Simulation summary

With r²SCAN+rVV10, we obtain for one N atom on free-standing graphene with a divacancy rebuilt as three pentagons and three heptagons (remark: bonds of the sheet break open; only between two bound sites, not for getting free; leaving the opening costs more) a zero-point correction to the barrier to pass through the sheet from where it lands of -0.01 eV.